Calculated properties

K4PbTe3 [I4/mcm] | r²SCAN | CBM effective mass 0.15 mₑ